At the PBE+D3(BJ) level, Ga2B4N5As (P3m1) (at 1.5 GPa) shows a change in volume of -3.332 %.
At the PBEsol level, klockmannite copper monoselenide (P63/mmc) (at 2.5 GPa) shows a change in volume of -2.961 %.
According to PBEsol, RuCoNiSi6 (I4mm) (at 1.5 GPa) has a change in volume of -0.815 %.
At the rVV10 level, CrNbS4 (P-6m2) (at 6 GPa) (remark: doubtful) shows a change in volume of -8.904 %.
At the r²SCAN level, Sn2CGe (P-4m2) (at 3 GPa) shows a change in volume of -3.397 %.
At the PBE+D3(BJ) level, WReS2Se2 (P-6m2) (at 4 GPa) shows a change in volume of -6.311 %.
According to PBEsol, InAl5N6 (P3m1) (at 20 GPa) has a change in volume of -8.571 %.
At the r²SCAN level, hcp iridium (P63/mmc) (at 20 GPa) shows a change in volume of -4.627 %.
According to PBE+D3(BJ), Sn2SSe3 (P3m1) (at 4.5 GPa) has a change in volume of -9.421 %.
At the PBE level, SrMgOS (R3m) (at 4 GPa) shows a change in volume of -5.162 %.
According to PBEsol, PtCo3SiS2 (R-3m) (at 20 GPa) has a change in volume of -10.49 %.
At the r²SCAN level, hcp magnesium metal (at 4 GPa) shows a change in volume of -8.060 %.